crystal	system	theory	remark	integrated s spin density within the atom's PAW sphere [electrons]	p-orbital spin population in the atom's PAW sphere [electrons]	d spin density integrated over the atom's PAW sphere [electrons]
InGaZnO$_4$ in a low-density amorphous state at 5.24 g/cm³	In atom (neighbours O at 2.08, 2.09, 2.10, 2.16 and 2.34 Å; nearest metal Ga at 2.99 Å; 2.96 Å from the defect) at an O vacancy holding two H (charge +1; as two H on metals; the missing O was bonded to 2 Ga and 2 Zn; nearest metals Ga at 1.8 Å, Zn at 2.1 Å, Ga at 2.7 Å, Zn at 3.0 Å and Zn at 3.6 Å)	r2SCAN	a learned potential made the glass; the structure isn't a minimum in HSE06; this form is never the stable one in HSE06	-0.002	-0.002	0.000